Calculated properties

Calculations on SrLaNiO4 (Cmcm) with r2SCAN+U (remark: without LO-TO splitting) yield a highest zone-center phonon of 631 cm⁻¹.
With r²SCAN, we obtain for rhombohedral CsCd(NO2)3 (cesium cadmium nitrite) (R3) (remark: signs depend on the cell's orientation) a piezoelectric stress coefficient (e11) of 0.09 C/m², a piezoelectric stress coefficient (e14) of 0.01 C/m², a piezoelectric stress coefficient (e15) of -0.01 C/m², a piezoelectric stress coefficient (e22) of 0.01 C/m², a piezoelectric stress coefficient (e31) of -0.05 C/m² and a piezoelectric stress coefficient (e33) of 0.00 C/m².